DFT results

1. perovskite SrIrO<sub>3</sub> in Pnma, dilute Co impurity: r²SCAN (remark: it replaces Ir) solution enthalpy at the solid solubility limit -0.42 eV, relaxation volume ΔV<sub>rel</sub> -2.3 Å³ per solute atom, solute magnetic moment 2.7 Bohr magnetons
2. hexagonal Ba<sub>3</sub>YRu<sub>2</sub>O<sub>9</sub> in P6<sub>3</sub>/mmc: r²SCAN energy above the hull (EAH) 0.0 meV atom⁻¹, cohesive energy per atom 5.75 eV/atom, mass per unit volume 6.43 g/cm³
3. InGaZnO<sub>4</sub>, neutral O vacancy (on the site with bonds of Ga 1.87, Zn 1.98, Zn 1.98, Ga 2.15 Å), ordered crystalline, q=0: CCSD(T) embedded in RPA+ (remark: this method missed its lab check) formation energy E<sub>f</sub> for μ = ½E(isolated O<sub>2</sub>) 4.73 eV
4. orthorhombic V<sub>2</sub>Te<sub>2</sub>O<sub>9</sub> (110) surface in Fdd2, O-terminated, with O, O, Te, VO, TeO, VO<sub>3</sub> and 2 O beneath, from the bulk band edges: r²SCAN IP 8.4 eV